Computed values

Compound; Symmetry; System; Functional; Remark; Isotropic ²⁷Al hyperfine coupling a [MHz]; Axial ²⁷Al hyperfine coupling b (A∥ = a + 2b) [MHz]
corundum (alumina); -; Cl-on-O substitution adjacent to a Zr-on-Al substitution, charge 0, spin 1, about C1 symmetry, nucleus: Al with 5 O at 1.77 to 2.04 Å and 1 Cl at 2.11 Å, 4.0 Å from the atom with the most spin; DD-PBE0 on HSE06 geometries; "the ground state is unsure; the isotropic part lacks core polarization"; 31.2; 1.61
wurtzite AlN; P63mc; Ti on Al's site, charge 0, spin 1/2, about Cs symmetry, nucleus: Al with 4 N at 1.86 to 1.90 Å, 3.17 Å from the atom with the most spin, mean of 2 alike; HSE06; the isotropic part lacks core polarization; 13.1; 1.04